Ag₆AsPS₆ (R3) by AM05 (remark: doubtful: it includes the strain energy of another functional's geometry) -> energy of mixing from Ag3AsS3 and Ag3PS3 in the R3c structure 0.122 meV/atom